Calculated properties

corundum (Al2O3), complex of the O self-interstitial and a Cl substitutional on O, charge 0, spin 1/2, about C1 symmetry, nucleus: O with 4 Al at 1.78 to 2.03 Å, 2.2 Å from the atom with the most spin / hybrid DFT (HSE06) (remark: this charge is never the stable one) / p-orbital spin population in the atom's PAW sphere: 0.027 electrons